DFT results

When yttrium-doped ZrO2 in the polar Pca2_1 phase, Y on 6.25% of cation sites with compensating V_O on 1.56% of O sites (single-domain (111) epitaxial film at 0% in-plane biaxial strain, single Zr30Y2O63 SQS, 1 ∥ long axis, 3 ∥ polarization defined relative to the fluorite phase) is calculated with r2SCAN (remark: not checked against measurements), the elastic constant C44 is 80 GPa, the elastic constant C55 is 71 GPa and the elastic constant C66 is 106 GPa.

We ran harmonic transition-state theory on rev-vdW-DF2 on the loss of one I atom from adsorbed MoOI3 to the Mo(110) surface, leaving MoOI2* and I* (remark: this method missed its lab check on barriers; the barrier may be too low, as DFT didn't follow the whole path) and found that its log10 of the forward rate constant in s⁻¹ (200 °C) is 10.2, its log10 of the forward rate constant in s⁻¹ (300 °C) is 10.6, its log10 of the forward rate constant in s⁻¹ (400 °C) is 10.9 and its log10 of the backward rate constant in s⁻¹ (300 °C, per site at unit coverages) is 8.6.

When the reaction Si-H* + SiMe3(NHSiMe3) → Si-SiMe3* + SiMe3(NH2) (ligand exchange on a hydrogen-ended surface) on Si(100)-2×1 slab with the dangling bond of every dimer atom saturated by one H (periodic cell with a 1.18 nm² cross section) is calculated with HSE06-D3(BJ)//r²SCAN+rVV10 (remark: not checked against measurements), the activation barrier (from the adsorbed state) is 1.48 eV, the transition-state energy (relative to the separated reactants) is 0.84 eV, the reverse barrier (from the adsorbed products) is 1.26 eV and the overall barrier (largest rise from any state to a later one, desorption included) is 1.48 eV.

When the reaction PH3(g) → PH2* + H* (dissociative adsorption) at the two atoms of one dimer (bare Ge and bare Ge) on clean Si0.75Ge0.25(001)-(2×1) strained to Si (−1.0%) (2.36 nm² slab cell) is calculated with r²SCAN+rVV10 (remark: not checked against measurements; one random arrangement of the alloy), the reaction energy (from the separated reactants to the product) is -1.61 eV.

When ZrCp(NMe2)3 adsorbed on bare rutile TiO2(110) (coverage 0.87 per nm², intact) is calculated with ωB97M-V//r²SCAN+rVV10 (remark: not checked against measurements; depends on the slab's thickness; at best metastable, as a reacted form is lower in r2SCAN+rVV10), the adsorption energy (negative if bound) is -1.68 eV.

When Co on Se's site in free-standing monolayer 2H-WSe2 is calculated with rev-vdW-DF2, the most stable charge with Fermi level in mid gap is 0.00 e.

When the gas-phase reaction AlH2Br → AlHBr + H is calculated with a collision-limit estimate on r²SCAN-D4//PBE0-D3(BJ) with Lindemann falloff (remark: not checked against measurements), the log10 of an upper bound on the rate constant in s⁻¹ (300 °C, in 100 Pa of N2) is -17.9.

When Fe replacing Al at the peak of the γ-surface path for a 1/6[11-2] displacement on (111) in Al (space group No. 225) is calculated with r2SCAN, the magnetic moment of Fe (on the site nearest the fault plane) is 2.35 μB and the magnetic moment of Fe (far from the fault) is 2.31 μB.

We ran LAK on r²SCAN geometries on an O atom (bonded to 3 Ga at 1.86 to 1.89 Å) in amorphous In-Ga-Zn oxide (In:Ga:Zn = 1:3:2) (defect-free, quenched sample 5) (remark: such values missed their lab check; a learned potential made the glass) and found that its quadrupole coupling C_Q of ¹⁷O is 5.76 MHz.

We ran transition-state theory on rev-vdW-DF2//r²SCAN+rVV10 (no better than guessing on published processes) on the initial uptake of MoOF4 after the inhibitor acetylacetone (enol) (100 Pa; a full layer wherever it stays) on bare W(110) vs. amorphous Si3N4, NH2 and NH densities 4.3 and 4.3 nm⁻² (partial pressure of the precursor: 10 Pa) (remark: this method missed its lab check on sticking probabilities; first steps on ideal surfaces, not a film's selectivity; one patch of a glass that a learned potential made; the limits are for a further step that takes 1 s or no time; the slab has a lower form; this approach missed its lab check on selectivity; uptake on W(110) may be too high) and found that its lower limit of log10 of the uptake rate on W(110) over that on Si3N4 (250 °C) is -2.2, its lower limit of log10 of the uptake rate on W(110) over that on Si3N4 (400 °C) is -5.6, its lower limit of log10 of the uptake rate on W(110) over that on Si3N4 (550 °C) is -7.6, its upper limit of log10 of the uptake rate on W(110) over that on Si3N4 (250 °C) is -0.1, its upper limit of log10 of the uptake rate on W(110) over that on Si3N4 (400 °C) is -0.6 and its upper limit of log10 of the uptake rate on W(110) over that on Si3N4 (550 °C) is -1.2.

We ran RPBE//rev-vdW-DF2 on N adlayer on the Ir(111) surface (simulation cell of 1.03 nm² in the surface plane) and found that its mean formation energy per adsorbate (13.6 per nm², against N2(g)) is 1.14 eV and its mean formation energy per adsorbate (15.5 per nm², against N2(g)) is 1.29 eV.

When the H3PO4-assisted hydrolysis of the Si–N bond of Si(OH)2-NH in the Si(OH)2NH(SiH2NH)3 ring (a silicon nitride cluster model) in aqueous solution (with 3 extra explicit water molecules and 1 M etchant, via an associative route other than the lowest route identified) is calculated with PBE0-D3(BJ)/SMD//B3LYP-D4 (remark: this method missed its lab check; ωB97M-V's Si-N barriers are far below those from measured etch rates), the Gibbs energy barrier at 25 °C (largest rise from the reactants or any minimum reached first) is 51.1 kJ/mol.

When a surface N atom (bonded to 4 Al; 0.1 Å below the adsorbate-free surface's top heavy atom) beside reacted CF2 (split into CF (on Al and N) and F (on Al)) on bare (10-10) face of AlN (1.08 nm⁻² coverage) is calculated with r²SCAN on r²SCAN+rVV10 geometries (remark: other products may be lower), the Bader charge of N (ground state) is -2.39 e and the Bader charge of N (with the core hole, counting its charge) is -1.75 e.

When Mo(CO)6 adsorbed on a full inhibitor layer of HCOOH (bound by HCOOH + NH2* → CHO2* + NH3; 4.3 per nm²), less one molecule per cell, on amorphous Si3N4 with surface densities of 4.3 NH2 and 4.3 NH per nm² (surface cell area 1.16 nm², p = 10 Pa) is calculated with transition-state theory on r²SCAN+rVV10 (remark: not checked against measurements; one patch of a glass that a learned potential made; the slab has a lower form; with estimated vibrations), the log10 of the equilibrium fractional coverage by the intact molecule, ignoring reactions (250 °C) is -6.9.

When the gas-phase ion-pair formation e⁻ + SiMe3(NHMe) → SiMe3⁻ + NHMe⁺ (rearranged) + e⁻ is calculated with ωB97M-V//ωB97X-D3(BJ) (remark: not checked against measurements), the thermochemical threshold energy at 0 K is 9.43 eV.

When a 5-layer stack of MoS2 in AbA CaC AbA BcB CbC stacking (stacking sequence read from the bottom up, capital letters denote anions) is calculated with HSE06 on r²SCAN+rVV10 geometries (remark: not checked against measurements), the mean electrostatic potential at layer 2's atoms minus layer 1's (from the bottom) is 56.4 mV, the mean electrostatic potential at layer 3's atoms minus layer 2's (from the bottom) is -50.8 mV, the mean electrostatic potential at layer 4's atoms minus layer 3's (from the bottom) is -52.2 mV and the mean electrostatic potential at layer 5's atoms minus layer 4's (from the bottom) is -7.5 mV.